DFT results

According to r2SCAN+rVV10, orthorhombic SnHfSi2O8 (space group Pmmm) has an electron effective mass of 0.51 m_e.

At the LDA level, demicheleite-(Cl) (bismuth sulfide chloride) (-1.5% uniaxial strain along [010]) shows an electron effective mass of 0.87 m_e.

According to GGA-PBEsol, PbSnO3 (space group C2/m) has an electron effective mass of 0.35 m_e.

According to r²SCAN, corundum-type indium sesquioxide (+4.5% shear strain between [1-100] and [0001]) has an electron effective mass of 0.19 m_e. Experimentally, unstrained In2O3 (cubic, Ia-3) has an electron mass of 0.3 m_e.

At the mBJ level, Cd4ZnS3Se2 (space group R3m) (+2.4% biaxial strain in the (0001) plane) shows an electron effective mass of 0.22 m_e.

According to revPBE+D3, monoclinic zinc hexafluorostannate (space group Pm) (+2% biaxial strain in the (100) plane, other dimensions held) has an electron effective mass of 0.49 m_e.

According to mBJ, monoclinic Sc4InN5 (space group C2/m) has an electron effective mass of 0.49 m_e.

At the GGA-PBEsol level, trigonal Mg2ZnO3 (space group P-3m1) shows an electron effective mass of 0.30 m_e.